Simulation summary

C40 TaSi2 in P6222 by RPBE + Boltzmann transport (remark: the same calculation in r2SCAN missed its lab check) -> ρ_ph along the a axis at 673 K 106 uOhm cm, ρ_ph along the c axis at 673 K 62.2 uOhm cm, orientationally averaged phonon-limited resistivity at 673 K 85.8 uOhm cm
CaNiN in P4_2/mmc by r2SCAN + Boltzmann transport (remark: this method missed its lab check) -> ρ_ph along the a axis at 673 K 7.57 uOhm cm, ρ_ph along the c axis at 673 K 317 uOhm cm, orientationally averaged phonon-limited resistivity at 673 K 11.2 uOhm cm
Ta3AlC2 in P63/mmc by r2SCAN + Boltzmann transport (remark: this method missed its lab check) -> ρ_ph along the a axis at 673 K 63.6 uOhm cm, ρ_ph along the c axis at 673 K 92.0 uOhm cm, orientationally averaged phonon-limited resistivity at 673 K 70.9 uOhm cm
SrCu2Si2 in I4/mmm by PBEsol + Boltzmann transport (remark: the same calculation in r2SCAN missed its lab check) -> ρ_ph along the a axis at 673 K 27.3 uOhm cm, ρ_ph along the c axis at 673 K 17.9 uOhm cm, orientationally averaged phonon-limited resistivity at 673 K 23.2 uOhm cm
CaPd5 in P6/mmm by r2SCAN + Boltzmann transport (remark: this method missed its lab check) -> ρ_ph along the a axis at 673 K 49.9 uOhm cm, ρ_ph along the c axis at 673 K 38.2 uOhm cm, orientationally averaged phonon-limited resistivity at 673 K 45.3 uOhm cm
ScNi2Si2 in I4/mmm by PBEsol + Boltzmann transport (remark: the same calculation in r2SCAN missed its lab check) -> ρ_ph along the a axis at 673 K 46.7 uOhm cm, ρ_ph along the c axis at 673 K 25.3 uOhm cm, orientationally averaged phonon-limited resistivity at 673 K 36.4 uOhm cm
WAlB in Cmcm by r2SCAN + SOC + Boltzmann transport (remark: the same calculation in r2SCAN missed its lab check) -> ρ_ph along the a axis at 673 K 34.4 uOhm cm, b-axis phonon-limited resistivity at 673 K 174 uOhm cm, ρ_ph along the c axis at 673 K 60.3 uOhm cm, orientationally averaged phonon-limited resistivity at 673 K 58.4 uOhm cm
SrPt3Al2 in P6/mmm by RPBE + Boltzmann transport (remark: the same calculation in r2SCAN missed its lab check; the lattice has imaginary phonons at 295 K in one or more functionals) -> ρ_ph along the a axis at 673 K 67.2 uOhm cm, ρ_ph along the c axis at 673 K 13.2 uOhm cm, orientationally averaged phonon-limited resistivity at 673 K 28.4 uOhm cm
NiSi in Pmmn, in the setting with a < b by PBEsol + Boltzmann transport (remark: the same calculation in r2SCAN missed its lab check) -> ρ_ph along the a axis at 673 K 28.0 uOhm cm, b-axis phonon-limited resistivity at 673 K 26.8 uOhm cm, ρ_ph along the c axis at 673 K 17.3 uOhm cm, orientationally averaged phonon-limited resistivity at 673 K 22.9 uOhm cm
LuNi2Ge2 in I4/mmm by RPBE + Boltzmann transport (remark: the same calculation in r2SCAN missed its lab check) -> ρ_ph along the a axis at 673 K 73.7 uOhm cm, ρ_ph along the c axis at 673 K 37.4 uOhm cm, orientationally averaged phonon-limited resistivity at 673 K 55.6 uOhm cm
CrB-type NbB in Cmcm by PBEsol + Boltzmann transport (remark: the same calculation in r2SCAN missed its lab check) -> ρ_ph along the a axis at 673 K 31.1 uOhm cm, b-axis phonon-limited resistivity at 673 K 22.2 uOhm cm, ρ_ph along the c axis at 673 K 20.6 uOhm cm, orientationally averaged phonon-limited resistivity at 673 K 23.9 uOhm cm
Pd2Be in I4/mmm by PBEsol + Boltzmann transport (remark: the same calculation in r2SCAN missed its lab check) -> ρ_ph along the a axis at 673 K 7.16 uOhm cm, ρ_ph along the c axis at 673 K 12.4 uOhm cm, orientationally averaged phonon-limited resistivity at 673 K 8.34 uOhm cm
D022 Al3Ti in I4/mmm, Al3Ti-type structure by RPBE + Boltzmann transport (remark: the same calculation in r2SCAN missed its lab check) -> ρ_ph along the a axis at 673 K 27.2 uOhm cm, ρ_ph along the c axis at 673 K 29.1 uOhm cm, orientationally averaged phonon-limited resistivity at 673 K 27.8 uOhm cm
D022 Al3Nb in I4/mmm, Al3Ti-type structure by r2SCAN + Boltzmann transport (remark: this method missed its lab check) -> ρ_ph along the a axis at 673 K 59.5 uOhm cm, ρ_ph along the c axis at 673 K 37.1 uOhm cm, orientationally averaged phonon-limited resistivity at 673 K 49.5 uOhm cm
AlB2 in P6/mmm by RPBE + Boltzmann transport (remark: the same calculation in r2SCAN missed its lab check) -> ρ_ph along the a axis at 673 K 13.3 uOhm cm, ρ_ph along the c axis at 673 K 11.2 uOhm cm, orientationally averaged phonon-limited resistivity at 673 K 12.5 uOhm cm
YRh2Si2 in I4/mmm by PBEsol + Boltzmann transport (remark: the same calculation in r2SCAN missed its lab check) -> ρ_ph along the a axis at 673 K 53.7 uOhm cm, ρ_ph along the c axis at 673 K 25.3 uOhm cm, orientationally averaged phonon-limited resistivity at 673 K 39.1 uOhm cm
Sc2RuIn in P4/mmm by RPBE + Boltzmann transport (remark: the same calculation in r2SCAN missed its lab check) -> ρ_ph along the a axis at 673 K 44.7 uOhm cm, ρ_ph along the c axis at 673 K 23.3 uOhm cm, orientationally averaged phonon-limited resistivity at 673 K 34.2 uOhm cm
Mg2Ni3Si in R-3m by RPBE + Boltzmann transport (remark: the same calculation in r2SCAN missed its lab check) -> ρ_ph along the a axis at 673 K 60.6 uOhm cm, ρ_ph along the c axis at 673 K 17.4 uOhm cm, orientationally averaged phonon-limited resistivity at 673 K 33.2 uOhm cm
LuPdIn in P-62m by RPBE + Boltzmann transport (remark: the same calculation in r2SCAN missed its lab check) -> ρ_ph along the a axis at 673 K 117 uOhm cm, ρ_ph along the c axis at 673 K 56.3 uOhm cm, orientationally averaged phonon-limited resistivity at 673 K 86.0 uOhm cm
MgNiGe in Pnma by r2SCAN + Boltzmann transport (remark: this method missed its lab check) -> ρ_ph along the a axis at 673 K 74.7 uOhm cm, b-axis phonon-limited resistivity at 673 K 30.0 uOhm cm, ρ_ph along the c axis at 673 K 40.3 uOhm cm, orientationally averaged phonon-limited resistivity at 673 K 41.9 uOhm cm
C11b WSi2 by RPBE + Boltzmann transport (remark: the same calculation in r2SCAN missed its lab check) -> ρ_ph along the a axis at 673 K 38.0 uOhm cm, ρ_ph along the c axis at 673 K 24.7 uOhm cm, orientationally averaged phonon-limited resistivity at 673 K 32.2 uOhm cm
Nb2SnC MAX phase by RPBE + Boltzmann transport (remark: the same calculation in r2SCAN missed its lab check) -> ρ_ph along the a axis at 673 K 34.6 uOhm cm, ρ_ph along the c axis at 673 K 74.0 uOhm cm, orientationally averaged phonon-limited resistivity at 673 K 42.1 uOhm cm
WRh3 in P63/mmc by PBEsol + Boltzmann transport (remark: the same calculation in r2SCAN missed its lab check) -> ρ_ph along the a axis at 673 K 46.4 uOhm cm, ρ_ph along the c axis at 673 K 38.4 uOhm cm, orientationally averaged phonon-limited resistivity at 673 K 43.4 uOhm cm
Re3N in P-6m2 by RPBE + Boltzmann transport (remark: the same calculation in r2SCAN missed its lab check) -> ρ_ph along the a axis at 673 K 45.5 uOhm cm, ρ_ph along the c axis at 673 K 29.1 uOhm cm, orientationally averaged phonon-limited resistivity at 673 K 38.3 uOhm cm